## ordered TiSi0.5Ge0.5 in P-6m2, -2.4% equibiaxial strain in (0001)
LDA results
remark: doubtful
density of states within about 0.2 eV of the Fermi level: 0.696 states/eV per atom

## Ga3PAs2 in I-4m2
PBE+D3(BJ) results
theoretical smallest direct gap: 0.795 eV